Simulation summary

| formula | space group | case | theory | remark | result |
|---|---|---|---|---|---|
| TiCoNiGa | I-4m2, No. 119 | under an applied pressure of 4 GPa | DFT-PBEsol | - | density of states within about 0.2 eV of the Fermi level 0.626 states/eV per atom; mean Fermi velocity 1.825 10⁵ m/s |
| SrPb5Te6 | C2/m, No. 12 | - | vdW-DF-cx | - | volume 34.8 Å³/atom |
| InAlBSb3 | Pmn21, No. 31 | - | DFT-r2SCAN | - | density 5.315 g/cm³; mean distance to the nearest neighbour 2.490 Å; lattice constant a 4.207 Å; lattice constant b 12.90 Å; lattice constant c 5.962 Å; mean distance from the Sb site to its first shell of neighbours 2.533 Å |
| Co2Al2Si | P-3m1, No. 164 | - | r2SCAN+rVV10 | - | density of states within about 0.2 eV of the Fermi level 0.585 states/eV per atom |
| Ni5Ge | P2/m, No. 10 | - | rev-vdW-DF2 | - | density of states within about 0.4 eV of the Fermi level 1.236 states/eV per atom; spin polarisation near the Fermi level -17.98 %; largest spin moment on one atom 0.203 μB |
| YHfZr2 | P4/mmm, No. 123 | - | HISS+SOC | - | calculated band gap 0.00 eV |
| Cs3AgO | P63/mmc, No. 194 | - | DFT-r2SCAN | - | formation energy -0.68 eV/atom |
| VMo7 | P4/mmm, No. 123 | - | DFT-PBEsol | without LO-TO splitting | highest zone-center phonon 282 cm-1 |
| GaSb2BAs4 | P3m1 | on the lattice of GaAl2BAs4 | DFT-r2SCAN | - | density of states within about 0.2 eV of the Fermi level 0.420 states/eV per atom |
| TiNb3Ru | R3m, No. 160 | - | rev-vdW-DF2 | - | formation energy -0.19 eV/atom |
| Cd2HgZnTeSe2S | Pm, No. 6 | - | PBEsol+D3(BJ) | - | energy of mixing from Cd2HgZnSe3S and Cd2HgZnTe3S in the Pmm2 structure 7.769 meV/atom |
| NaGeCl3 | R3c, No. 161 | +2.25% isotropic strain within the (0001) plane | DFT-r2SCAN | - | lattice constant a 7.346 Å; lattice constant c 19.66 Å; density 2.190 g/cm³; mean distance to the nearest neighbour 2.452 Å; shortest distance from Cl to its first shell of neighbours 2.372 Å; longest distance from Cl to its first shell of neighbours 2.372 Å |
| YCuSSe | Cmm2, No. 35 | - | DFT-PBEsol | - | electron effective mass 0.30 m_e |
| Zr2Pt2GaAl | P-6m2, No. 187 | - | MACE-MPA-0 (machine-learned potential) | - | volume 17.6 Å³/atom |
| GaBrI2 | P-1, No. 2 | - | SevenNet-0+D3(BJ) (machine-learned potential) | - | volume 37.6 Å³/atom |
| NaHCl2 | Pnnm, No. 58 | - | G0W0+BSE | - | binding energy of the lowest direct exciton 1.009 eV; energy of the lowest bright exciton 7.822 eV; refractive index at 589 nm with excitons 1.651 |